Simulation summary

rev-vdW-DF2 run on transition state of oxygen in-diffusion at the silicon-terminated TaSi2(10-12) surface, the least strongly bound of 9.8 O/nm² adsorbed atoms (10 per cell), the others staying on the surface, on the path between its preferred site in the top 2.15 Å and its preferred site 2.15 to 4.3 Å below the surface (remark: the saddle leads to a state with a displaced host atom) finished: Δr_max of the host atoms (due to all O in the cell) = 1.50 angstrom, substrate distortion energy E_dist per cell from all oxygen atoms combined = 7.56 eV
rev-vdW-DF2 run on the transition state for diffusion of S into the Mo(111) surface, 1.9 S atoms/nm², between its most stable site on the surface and that 2.15 to 4.3 Å deep (remark: the saddle leads to a state with a displaced host atom) finished: largest atomic displacement in the host lattice = 0.78 angstrom, host-lattice strain energy = 4.41 eV
rev-vdW-DF2 run on interstitial P in the Ir(100) subsurface, most stable subsurface site within 2.15 Å of the surface, 1.7 P per nm² (remark: the real surface reconstructs, unlike this one; a host atom moved far off its site) finished: largest atomic displacement in the host lattice = 1.33 angstrom, host-lattice strain energy = 4.38 eV
rev-vdW-DF2 run on transition state of chlorine in-diffusion at the silicon-terminated IrSi(011) surface, lattice parameters b < a < c, 1.3 Cl atoms per nm², between the most stable sites in the 0–2.15 Å and 2.15–4.3 Å depth ranges (remark: a whole plane shifted sideways, so it may depend on the slab's size; the saddle leads to a state with a displaced host atom) finished: largest atomic displacement in the host lattice = 1.07 angstrom, host-lattice strain energy = 4.75 eV